First-principles data

- LaPtCu4 (space group P-6m2): HSE06 ΔE_f -0.41 eV atom⁻¹
- CsSbSe2 (space group R3m): HSE06 ΔE_f -0.68 eV atom⁻¹
- PdRu₅Si₄ (space group P4/mmm, tetragonal): HSE06 (remark: doubtful: it includes the strain energy of another functional's geometry) ΔE_f -0.63 eV atom⁻¹
- PdPt₄La (space group P6̄m2, hexagonal): SG4 ΔE_f -0.70 eV atom⁻¹
- Au₆TeO₆ (space group R3̄, rhombohedral): MACE-MPA-0 (machine-learned potential) ΔE_f -0.29 eV atom⁻¹
- Mg₃HgS₄ (space group P4̄m2, tetragonal): PET-OMAD-S (machine-learned potential) ΔE_f -1.11 eV atom⁻¹
- Be₂SrP₂ (space group P3̄m1, trigonal): BEEF-vdW ΔE_f -0.68 eV atom⁻¹
- Ta3Mo5 (space group Fmmm): BEEF-vdW ΔE_f -0.11 eV atom⁻¹
- In₄Sc₃Y (space group I4/mmm, tetragonal): PBEsol ΔE_f -0.50 eV atom⁻¹
- Mg₃HgTe₂Se₂ (space group Amm2, orthorhombic): SevenNet-0+D3(BJ) (machine-learned potential) ΔE_f -0.79 eV atom⁻¹
- CdCu₂SiSTe₃ (space group Cm, monoclinic): SevenNet-0 (machine-learned potential) ΔE_f -0.27 eV atom⁻¹
- MgPd2In (space group Fm-3m): PET-OMat-S (machine-learned potential) ΔE_f -0.66 eV atom⁻¹
- Al₆Ni₂PtCoRu₂ (space group I4mm, tetragonal): PBEsol ΔE_f -0.72 eV atom⁻¹
- Al₅RhY (space group P4/mmm, tetragonal): r2SCAN+rVV10 ΔE_f -0.66 eV atom⁻¹
- Cu3Al (space group Pmm2): LDA (remark: doubtful: it includes the strain energy of another functional's geometry) ΔE_f -0.16 eV atom⁻¹ [measured: Cu3Al (phase not stated): formation enthalpy -0.182 eV/atom (298 K)]
- GaInNa₂S₄ (space group I4̄, tetragonal): HSE06 ΔE_f -1.04 eV atom⁻¹
- K2TlInI4 (space group P2/m): r2SCAN ΔE_f -1.28 eV atom⁻¹
- NiPSe (space group Pmn2₁, orthorhombic): r2SCAN ΔE_f -0.33 eV atom⁻¹
- HgLiNaSiSe₄ (space group I4̄, tetragonal): rMS-RPBEl ΔE_f -0.66 eV atom⁻¹
- Ga₃As₂Sb (space group P3m1, trigonal): SCAN ΔE_f -0.28 eV atom⁻¹
- AlAu₂Pt (space group I4̄m2, tetragonal): RPA@r2SCAN (remark: doubtful: it includes the strain energy of another functional's geometry) ΔE_f -0.36 eV atom⁻¹
- ScClI2 (space group C2/m): PET-MAD-S 1.6+D3(BJ) (machine-learned potential) ΔE_f -1.97 eV atom⁻¹
- MoLi₂OF₅ (space group Cm, monoclinic): PBEsol ΔE_f -2.66 eV atom⁻¹
- MoAs₂ (molybdenum diarsenide) (space group Fd3̄m, cubic): rev-vdW-DF2 ΔE_f 0.82 eV atom⁻¹
- CaBa (space group Pmmn, orthorhombic): HSE06 (remark: doubtful: it includes the strain energy of another functional's geometry) ΔE_f 0.07 eV atom⁻¹
- tetragonal KN3 (space group I4/mcm): RPA@r2SCAN ΔE_f -0.02 eV atom⁻¹ [measured: formation enthalpy -1.4 kJ/mol (298 K)]
- SrBaNBr (space group R3m, rhombohedral): LAK ΔE_f -1.51 eV atom⁻¹
- Bi₂SrO₄ (space group C2/m, monoclinic): vdW-DF-C09 ΔE_f -1.84 eV atom⁻¹
- AlIn₃N₃Sb (space group Cm, monoclinic): r2SCAN ΔE_f -0.11 eV atom⁻¹
- In₂B₅P₃As₄ (space group R3m, rhombohedral): HSE06 (remark: doubtful: this method may have relaxed the cell to another structure than the given one) ΔE_f 0.00 eV atom⁻¹
- ZnIn4P4S (space group R3m): r2SCAN+D4+SOC (remark: doubtful: it includes the strain energy of another functional's geometry) ΔE_f -0.46 eV atom⁻¹
- HfY₂MgO₆ (space group R3̄, rhombohedral): r2SCAN+D3(BJ)-ATM ΔE_f -3.63 eV atom⁻¹